NbV5W4 (P4/mmm) by PET-OMat-S (machine-learned potential) → Voigt–Reuss–Hill shear modulus 42.05 GPa, E_Hill 118.5 GPa, C11 315.4 GPa, C12 176.1 GPa, C13 166.2 GPa, C33 306.2 GPa
sulphur dioxide (P2_1), at 0.5 gigapascals by HSE06+D3 → length of lattice vector a 4.018 Å, length of lattice vector b 4.359 Å, length of lattice vector c 6.392 Å, ρ 1.944 g/cm³, avg. NN distance rNN 1.423 Å, distance from oxygen to the closest atom in its first coordination shell 1.423 Å; vs observed: SO2 (phase not stated) at ambient pressure: density = 1.928 g/cm³ (82 K)
Ag2AuBiSn (P3m1) by SCAN+rVV10 (remark: doubtful: it includes the strain energy of another functional's geometry) → formation energy 0.16 eV atom⁻¹
GeLi2Te3 (Cm), Cm ordering by PBEsol → formation energy -0.43 eV atom⁻¹
FeHf2Ti3 (R-3m) by optPBE-vdW (remark: doubtful: it includes the strain energy of another functional's geometry) → formation energy -0.13 eV atom⁻¹
In4Li3Mg (P-4m2) by PET-OMAD-S (machine-learned potential) (remark: without LO-TO splitting) → highest optical phonon frequency at Γ 316 cm⁻¹
SrLi2S2 (I41/amd) by G0W0+BSE → BSE refractive index at 589 nm 2.150
yttrium diselenide (C2/m), lattice parameters set to ScSe2 values by r²SCAN → avg. NN distance rNN 2.650 Å, Y-site bond length averaged over the 6 nearest neighbours 2.825 Å
InSnO3 (P-31m) by PBEsol → calculated energy gap 0.91 eV
L12 GeMn3 by PBEsol+DMFT → max. long-lived d moment (PM state) 2.826 Bohr magnetons, largest instantaneous d-electron local moment 3.195 Bohr magnetons
Br3KYb (Pm-3m), (111) in-plane biaxial strain of +0.75% by HSE06+BSE → BSE refractive index at 589 nm 1.877
CoGePtSi (Pmc2_1) by PBEsol → volume 13.7 A^3/atom
AlMo6Si (P4/mmm) by LDA (remark: doubtful: it includes the strain energy of another functional's geometry) → formation energy 0.05 eV atom⁻¹
Co2CrGaO6 (R3), (0001) in-plane biaxial strain of +0.8% by PBEsol → net magnetization 0.30 μ_B/atom
AlCrF6 (Fm-3m) by HLE17 → maximum local spin moment 2.907 Bohr magnetons
C8H4As2 (P2_1/c) by optB88-vdW → calculated minimum direct band gap 1.396 eV
Mo3S4Te4W (P-6m2), +0.75% shear deformation between [11-20] and [1-100] by HSE06+D3(BJ) → calculated energy gap 0.00 eV
Cd2Mg2S5Zn (P1), P1 ordered phase, 55% dissimilar pairs by r²SCAN → volume 23.0 A^3/atom
CuGePd2 (Pmmn) by LDA → DOS within ~0.4 eV of EF 0.446 states/eV per atom
Ge4Ni2VZr (P4mm) by PBEsol+DMFT → max. long-lived d moment (PM state) 0.508 Bohr magnetons, largest instantaneous d-electron local moment 1.985 Bohr magnetons, ratio of the quasiparticle effective mass to the band mass 1.372
CdCu2SiTe4 (Ama2) by TM → E_onset (α = 10 μm⁻¹) 1.301 eV, reflectance (589 nm) 34.39 %, real refractive index (589 nm) 3.596, optical constant k at λ = 589 nm 0.895, real refractive index (193 nm) 1.431, optical constant k at λ = 193 nm 2.245
CoPd5 (Cmmm), at 7.5 gigapascals by BLYP → net magnetization 0.59 μ_B/atom
Ga2In3Lu3Ni (P-62m), lattice parameters set to Lu3NiGa2Al3 values by r²SCAN → DOS within ~0.2 eV of EF 0.215 states/eV per atom
Cd7STe6 (R3m), (0001) in-plane biaxial strain of +1% by optPBE-vdW → calculated minimum direct band gap 0.353 eV
GeI3F (Pnma), at 4.5 GPa by HSE06+D3(BJ) → calculated minimum direct band gap 2.501 eV, hole conductivity effective mass (directional harmonic mean) 0.645 m_0
AsBiCs4O5 (Cm) by r²SCAN → As-site bond length averaged over the 3 nearest neighbours 1.773 Å
La2RhCuB2N2 (P-4m2) by HSE12 → DOS within ~0.2 eV of EF 0.297 states/eV per atom, Voigt–Reuss–Hill shear modulus 66.02 GPa, E_Hill 173.1 GPa, C11 214.0 GPa, C12 138.0 GPa, C13 111.1 GPa
AlBaO4Pr (I4mm) by SevenNet-l3i5 (machine-learned potential) (remark: doubtful: it relaxed to a cell whose proportions differ from the given one's by over 8%) → Voigt–Reuss–Hill shear modulus 65.37 GPa, E_Hill 164.8 GPa, C11 208.2 GPa, C12 97.91 GPa, C13 80.50 GPa, C33 131.7 GPa
double perovskite strontium aluminum niobate, under uniaxial strain of +3.6% in the [111] direction, other dimensions fixed by r²SCAN → CBM effective mass 0.99 m_0
Ag3Co5Sn4Zr4 (P-43m) by PBEsol → minimum optical phonon frequency ω_min at the Γ point (imaginary modes negative) 46.16 cm⁻¹
Cs2I6NaYb (Fm-3m) by r²SCAN+rVV10 → CBM effective mass 0.85 m_0
Li6MoO6 (R-3) by PET-MAD-S 1.6 (machine-learned potential) → Voigt–Reuss–Hill shear modulus 46.75 GPa, E_Hill 116.1 GPa, C11 157.2 GPa, C12 48.86 GPa, C13 38.07 GPa, C33 119.3 GPa